Simulation summary

crystal  space group  theory  computed minimum direct energy gap [eV]
Li<sub>6</sub>HfTi<sub>2</sub>N<sub>6</sub>  P-3  HSE06  3.35